Calculations on the (010) surface of Sn2MgSb2 (Cmc21) (8.6 Å thin film) with LDA yield an electron affinity of 4.38 eV. Calculations on a Zn atom occupying a Hg lattice site (ZnHg) in HgSr2O2Br2 (C2/m) (1 in every 4 substituted) with HISS yield a computed widest DOS gap near the Fermi level E_F of 5.255 eV and a computed ε(lowest unoccupied) − ε(highest occupied) of 5.255 eV. Calculations on the (11-20) surface of ScZrP2 (R-3m) (9.2 Å film) with OFR2 yield an electronic DOS in a window of about ±0.2 eV centered on the Fermi energy of 0.344 states/eV per atom. Calculations on the (110) surface of Ba3O (Cmme) (9.0 Å thin film) with GGA-PBEsol yield an electronic DOS in a window of about ±0.2 eV centered on the Fermi energy of 1.276 states/eV per atom. Calculations on the (100) surface of Ge5Si (P21) (H-terminated 11.8 Å slab) with HSE06 yield a centre-to-centre vertical distance between the film's highest and lowest atoms other than hydrogen of 10.87 Å and a shortest distance between non-H atoms of 2.396 Å. With HSE06, we obtain for a neutral vacancy on the Cd sublattice (VCd) (site 2 of 4) in ZnCd7S8 (Imm2) (pure-element reservoirs, 32-atom supercell) (remark: doubtful: it includes the strain energy of another functional's geometry) an energy of formation of 3.50 eV. Calculations on CaBa2GeTe4 (P2/m) with HSE06 yield a m_e* of 0.40 mₑ. With MACE-MPA-0 (machine-learned potential), we obtain for Sc4O5 (I4/m) a min. optical phonon freq. at Γ (imag. as negative) of 138.2 cm-1.